DFT results

We ran r²SCAN+rVV10 on Tl$_{3}$TmSb$_{2}$Se$_{6}$ (space group C2/m, No. 12) and found that its valence-band separation E$_{v1}$ − E$_{v2}$ is 0.38 eV.
When BiAlS$_{3}$ (space group P2$_{1}$/c, No. 14) is calculated with r²SCAN+rVV10, the second-order elastic constant C$_{11}$ is 60.6 GPa, the second-order elastic constant C$_{12}$ is 19.6 GPa, the second-order elastic constant C$_{13}$ is 17.1 GPa, the second-order elastic constant C$_{22}$ is 84.1 GPa, the second-order elastic constant C$_{23}$ is 13.2 GPa and the second-order elastic constant C$_{33}$ is 32.7 GPa.
When La$_{2}$Ni$_{3}$RhAs$_{4}$ (space group P-4m2, No. 115) is calculated with r2SCAN, the La 5d orbital occupancy per atom is 2.3, the La 4f orbital occupancy per atom is 0.2, the centre of gravity of the occupied La 4f states with respect to the Fermi energy is -2.09 eV, the Ni 3d orbital occupancy per atom is 8.8, the centre of gravity of the occupied Ni 3d states with respect to the Fermi energy is -2.34 eV and the Rh 4d orbital occupancy per atom is 8.3.
We ran r2SCAN on La$_{6}$Pt$_{2}$In (space group C2/m, No. 12) and found that its V/N is 29.9 A^3/atom.
We ran r2SCAN on Sc$_{6}$MoSb$_{2}$ (space group P-62m, No. 189) and found that its L* (CIELAB colour) is 74, its CIELAB a* is 6, its b* value is 3 and its CIELAB chroma is 7.
When Nb2Co3Si (space group P63/mmc) is calculated with r2SCAN, the bulk elastic modulus is 211 GPa.
We ran r2SCAN on YFeNiSi$_{2}$ (space group I-4m2, No. 119) and found that its average iron spin moment with its induced spin polarisation included is 1.83 μB.
We ran r²SCAN shifted to the HSE06 gap on Bi$_{2}$GeO$_{5}$ (space group C2/c, No. 15) and found that its RI at 589 nm (almost normal to the bc plane) is 2.21, its refractive index n$_{b}$ at 589 nm is 2.21 and its refractive index (589 nm, 7° from c) is 2.25.